First-principles data

Formula; Case; Theory; Remark; Result
HF2⁻-induced splitting of Ge(GeH3)2(OH)-SiH3 (SiGe model cluster) at its Ge–Si bond under aqueous conditions; 3 additional explicit water molecules, 1 M etchant, associative pathway, not the lowest path found; LC-ωPBE-D3(BJ)/SMD//B3LYP-D4; "this method missed its lab check; ωB97M-V's barriers for Ge and SiGe are far above those from measured etch rates"; Gibbs energy of activation at 25 °C taken as the largest increase from the reactants or any preceding minimum 167.1 kJ mol⁻¹
β-silicon carbide; Cl interstitial (Cl_i), defect charge +1, carrier-phonon scattering not included; HSE06 (partly with r2SCAN force constants) + T-matrix and Boltzmann transport; "the same calculation in r2SCAN missed its lab check on dopants that give free carriers; the defect's scattering is probably a little low; may not be converged in the phonon mesh; from a small supercell, whose images affect the defect strongly"; "concentration of defects at which the phonon thermal conductivity at 300 K falls by 10% 3.5e+18 cm⁻³; concentration of defects at which the phonon thermal conductivity at 300 K falls by 50% 7.3e+19 cm⁻³"
TaCl5 on bare NiSi(010), Miller indices referred to the Pnma cell with b as the short axis; non-dissociative adsorption, θ = 0.89 nm⁻²; vdW-DF2; "the thin slab distorts; the surface is metastable, as it has a lower form; at best metastable, as a reacted form is lower in r2SCAN+rVV10"; closest bonding distance of adsorbate Ta to surface Ni 2.69 Å
SiH3Br adsorbed on W(110); -; rev-vdW-DF2; some starts fell apart, so it may be short-lived; "shortest interfacial Si–W bond, adsorbate Si to surface W 2.51 Å; shortest interfacial H–W bond, adsorbate H to surface W 1.82 Å; maximum Si-H bond length within the adsorbate 1.75 Å; silicon–bromine bond length in the adsorbate 2.23 Å"